| Compound | Symmetry | Functional | Result |
|---|---|---|---|
| GaCo2YSr2O7 | No. 46 | r2SCAN+U | principal EFG component V_zz at the Sr site -3.71 ×10²¹ V/m²; quadrupole asymmetry parameter for strontium 0.98; Sr quadrupolar coupling magnitude 27.3 MHz; Sr NQR frequency ν_NQR (highest line) 4.18 MHz; principal EFG component V_zz at the Y site -3.94 ×10²¹ V/m²; quadrupole asymmetry parameter for yttrium 0.27 |
| InZnBrCl2 | No. 11 | r2SCAN+rVV10 | closest Zn–Cl contact distance 2.21 Å; closest Zn–Br contact distance 2.37 Å; closest In–Br contact distance 3.04 Å |
| KPbMnCl6 | C2/c | r2SCAN+U+rVV10 | calculated minimum direct band gap 0.72 eV; calculated E_g (with SOC) 0.71 eV |
| PuNd6O12 | No. 148 | r2SCAN shifted to the HSE06 gap | long-wavelength limit of the optical refractive index n_∞ 2.03; ε_∞ 4.11; optical constant n at 589 nm 2.08; double refraction at long wavelengths 0.049; refractive-index anisotropy at 589 nm 0.056; energy at which direct absorption first reaches 1 per micrometre 3.34 eV |